First-principles data

Calculations on Mg2HfZrRh2Ga2 (Fmm2) with DFT-HSE06 (remark: doubtful: it includes the strain energy of another functional's geometry) yield an energy relative to the P-4m2 order with 100% unlike pairs of 24.74 meV/atom.
With DFT-r2SCAN, we obtain for Ti2FeIr2CuGa2 (I-4) (remark: doubtful: it includes the strain energy of another functional's geometry) an energy relative to the P-4m2 order with 100% unlike pairs of 51.03 meV/atom.